An In atom (bonded to 5 O; 3.94 Å from the defect) at an O vacancy (charge 0; the missing O was bonded to 2 In and 1 Ga; nearest metals In at 1.7 Å, In at 1.9 Å, Ga at 2.0 Å, In at 3.6 Å and In at 3.8 Å) in amorphous oxide of In and Ga in the atomic ratio 2:1 was studied in HSE06 on r2SCAN geometries (remark: such values missed their lab check, which had only other elements; a learned potential made the glass), where its ¹¹⁵In C_Q equals 338 MHz.